## Pd₅SnSe₂, Mn-for-Pd substitution (Mn_Pd) (10-fold site) in a sheet, site fraction 1/20
HISS results
remark: doubtful
total spin moment m_s of the cell: 3 Bohr magnetons

## CaMnF₆ in P312, No. 149, neutral Mn interstitial (Mnᵢ), 24 atoms per supercell
r2SCAN results
total spin moment m_s of the cell: 16 Bohr magnetons
highest spin magnetic moment among all atomic sites: 4.117 Bohr magnetons

## AgSbGa₂S₅, Sn-for-Sb substitution (Sn_Sb) in a sheet, site fraction 1/4
r2SCAN results
remark: doubtful
total spin moment m_s of the cell: 0.001 Bohr magnetons
highest spin magnetic moment among all atomic sites: 0.000 Bohr magnetons

## O1-NiO2 in P-3m1, Cd substituting for Ni, 11.1% Cd
MS1 results
total spin moment m_s of the cell: 2 Bohr magnetons
highest spin magnetic moment among all atomic sites: 0.274 Bohr magnetons

## Ni₇Al in Fm-3m, No. 225, neutral B in an interstitial position (Bᵢ), 32 atoms per supercell
optPBE-vdW results
remark: doubtful
total spin moment m_s of the cell: 7.499 Bohr magnetons

## ordered Sn₀.₀₆₂₅Ge₀.₁₈₇₅Si₀.₇₅ in P1, No. 1, neutral Si vacancy defect (Vac_Si) (site 2 of 12), 48 atoms per supercell
LDA results
remark: doubtful
total spin moment m_s of the cell: 0.000 Bohr magnetons

## Cs₂GeI₄ in I4/mmm, No. 139, neutral I vacancy defect (Vac_I) (next to 2 Ge), 35 atoms per supercell
r2SCANh results
remark: doubtful
total spin moment m_s of the cell: 1 Bohr magnetons

## BeY3CrS7 in P63, neutral S interstitial, 24-atom cell
r2SCAN results
remark: not the ground state
total spin moment m_s of the cell: 6 Bohr magnetons
highest spin magnetic moment among all atomic sites: 2.815 Bohr magnetons

## Li₂O (dilithium oxide) in P4₂/mnm, No. 136, P-for-O substitution (P_O), site fraction 1/8
AK13 results
total spin moment m_s of the cell: 1 Bohr magnetons
highest spin magnetic moment among all atomic sites: 0.385 Bohr magnetons

## MnCO₃ (manganous carbonate) in P2/c, No. 13, Ge-for-C substitution (Ge_C), site fraction 1/6
r2SCAN+rVV10 results
remark: not the ground state
total spin moment m_s of the cell: 30 Bohr magnetons
highest spin magnetic moment among all atomic sites: 4.381 Bohr magnetons

## ordered Ga₀.₅Al₀.₅P₀.₁₂₅As₀.₈₇₅ in R3, No. 146, Sn-for-Al substitution (Sn_Al) (site 2 of 2), site fraction 1/8
LDA results
remark: doubtful
total spin moment m_s of the cell: 0.001 Bohr magnetons
highest spin magnetic moment among all atomic sites: 0.000 Bohr magnetons

## BaCa₂Ti₂H₁₄ in I4/mmm, No. 139, neutral H vacancy defect (Vac_H) (2-fold site), 38 atoms per supercell
LDA results
total spin moment m_s of the cell: 1 Bohr magnetons
highest spin magnetic moment among all atomic sites: 0.509 Bohr magnetons

## Bi₂FeAlO₆ in R-3, No. 148, Co-for-Fe substitution (Co_Fe), site fraction 1/4
PBEsol results
remark: not the ground state
total spin moment m_s of the cell: 18.99 Bohr magnetons
highest spin magnetic moment among all atomic sites: 3.895 Bohr magnetons

## PtBr₂I₂ in C2/m, No. 12, Se-for-Br substitution (Se_Br), site fraction 1/10
r2SCAN+rVV10 results
total spin moment m_s of the cell: 1 Bohr magnetons
highest spin magnetic moment among all atomic sites: 0.578 Bohr magnetons

## Ga₃VO₇ in R3m, No. 160, Cd-for-Ga substitution (Cd_Ga), site fraction 1/9
MGGAC results
total spin moment m_s of the cell: 0.979 Bohr magnetons
highest spin magnetic moment among all atomic sites: 0.244 Bohr magnetons

## Fe₃Ge in Pm-3m, No. 221, Ir-for-Fe substitution (Ir_Fe), site fraction 1/24
HSE06 results
remark: doubtful
total spin moment m_s of the cell: 66.7 Bohr magnetons